We ran TM on Mn3FeSe4F4 (P3m1) (remark: doubtful: it includes the strain energy of another functional's geometry) and found that its excess enthalpy over a mechanical mixture of P3m1 MnSeF and P3m1 FeSeF is 12.6 meV/atom.